## fully passivated Si(100)-2×1 with one NH₂ on each dimer atom along one side of the row and one H on each along the other, band of the scissor of NH2 bonded to Si (3 modes per cell) at the reacting site before the step N-H* + SiMe3(NMe2) → N-SiMe3* + HNMe2, simulation cell of 1.2 nm²
PBEsol results
intensity-weighted band centre (harmonic): 1501 cm⁻¹

## low quartz (SiO₂), defect pair of Mg replacing Si and C replacing Si (MgSi–CSi), charge -2, C1 symmetry, local vibrational mode: the 4th highest of 4, in a phonon gap
r2SCAN results
remark: its lab check passed, but had no case like this; may lie within the host's longitudinal optical band
harmonic frequency: 890 cm⁻¹